DFT results

gaseous PHMe (name: hydrido(methyl)phosphorus) was studied in PBE0-D3(BJ)//ωB97X-D3(BJ) (remark: not checked against measurements), where its IP_vert equals 8.96 eV, its adiabatic IP equals 8.80 eV, its vertical electron affinity (VEA) equals 0.69 eV, its adiabatic electron affinity equals 0.75 eV and its VDE (anion) equals 0.77 eV.
Within r²SCAN-D4//ωB97X-D3(BJ), gaseous TiCp(NH2)2 (name: diamido(cyclopentadienyl)titanium) (remark: not checked against measurements) is found to have an IP_vert of 6.12 eV, an adiabatic IP of 6.07 eV, an adiabatic electron affinity of 0.00 eV and a VDE (anion) of 0.31 eV.
gaseous CH2FBr (name: bromofluoromethane) was studied in ωB97M-V//ωB97X-D3(BJ), where its IP_vert equals 10.84 eV and its adiabatic IP equals 10.69 eV.
gaseous W(O)Me (name: methyloxotungsten) was studied in B2GP-PLYP-D3(BJ)//ωB97X-D3(BJ) (remark: not checked against measurements), where its IP_vert equals 7.86 eV, its adiabatic IP equals 7.37 eV, its vertical electron affinity (VEA) equals 1.28 eV, its adiabatic electron affinity equals 1.33 eV and its VDE (anion) equals 1.33 eV.
gaseous Sr(OH)2 (name: dihydroxostrontium) was studied in B2GP-PLYP-D3(BJ)//ωB97X-D3(BJ) (remark: not checked against measurements), where its IP_vert equals 9.28 eV, its adiabatic IP equals 8.49 eV, its vertical electron affinity (VEA) equals 0.30 eV, its adiabatic electron affinity equals 0.42 eV and its VDE (anion) equals 0.51 eV.
gaseous Ru(allyl)(CO)2 (name: (allyl)dicarbonylruthenium) was studied in ωB97M-V//ωB97X-D3(BJ) (remark: not checked against measurements), where its IP_vert equals 8.35 eV, its adiabatic IP equals 7.23 eV, its vertical electron affinity (VEA) equals 1.37 eV, its adiabatic electron affinity equals 1.54 eV and its VDE (anion) equals 1.75 eV.
gaseous Ge(NH2)3 (name: triamidogermanium) was studied in CCSD(T)//ωB97X-D3(BJ) (remark: not checked against measurements), where its IP_vert equals 7.19 eV, its adiabatic IP equals 6.01 eV, its vertical electron affinity (VEA) equals 0.90 eV, its adiabatic electron affinity equals 1.56 eV and its VDE (anion) equals 2.14 eV.
gaseous La(iPrCp)3 (name: tris(isopropylcyclopentadienyl)lanthanum) was studied in B2GP-PLYP-D3(BJ)//ωB97X-D3(BJ) (remark: not checked against measurements), where its IP_vert equals 6.98 eV, its first adiabatic ionization energy (cation relaxes to a rearranged structure) equals 6.98 eV, its electron affinity (adiabatic, anion rearranged) equals 0.32 eV and its vertical detachment energy of the rearranged anion equals 0.39 eV.
gaseous TiCp2Me2 (name: bis(cyclopentadienyl)dimethyltitanium) was studied in ωB97M-V//ωB97X-D3(BJ) (remark: not checked against measurements), where its IP_vert equals 8.33 eV, its adiabatic IP equals 7.61 eV, its vertical electron affinity (VEA) equals 0.48 eV, its adiabatic electron affinity equals 0.87 eV and its VDE (anion) equals 0.93 eV.
gaseous AcOEt (name: ethyl acetate) was studied in B2GP-PLYP-D3(BJ)//ωB97X-D3(BJ), where its IP_vert equals 10.39 eV and its adiabatic IP equals 9.97 eV.
gaseous TaHF2 (name: difluorohydridotantalum) was studied in B2GP-PLYP-D3(BJ)//ωB97X-D3(BJ) (remark: not checked against measurements; a ground state's spin is unsure), where its IP_vert equals 8.39 eV, its adiabatic IP equals 8.10 eV, its vertical electron affinity (VEA) equals 0.82 eV and its adiabatic electron affinity equals 0.85 eV.
gaseous PbMe (name: methyllead) was studied in ωB97M-V//ωB97X-D3(BJ) (remark: not checked against measurements), where its IP_vert equals 6.75 eV, its adiabatic IP equals 6.73 eV, its vertical electron affinity (VEA) equals 0.54 eV, its adiabatic electron affinity equals 0.57 eV and its VDE (anion) equals 0.60 eV.